DFT results

Pt3PdBa2As4 (P-4m2)
functional: DFT (r2SCAN)
states at the Fermi level per eV per atom of its element (Ba 5d): 0.42
states at the Fermi level per eV per atom of its element (Pd 4d): 0.61
states at the Fermi level per eV per atom of its element (Pt 5d): 0.46
states at the Fermi level per eV per atom of its element (As 4s): 0.063
states at the Fermi level per eV per atom of its element (As 4p): 0.56

Rh2Mg2As (P4/mbm)
functional: DFT (r2SCAN)
plasma frequency: 4.45 eV
rms Fermi velocity: 5.35 ×10⁵ m/s
resistivity times mean free path: 13.9 ×10⁻¹⁶ Ω m²
lowest plasma frequency: 4.00 eV
highest plasma frequency: 5.25 eV
resistivity times mean free path along best axis: 11.3 ×10⁻¹⁶ Ω m²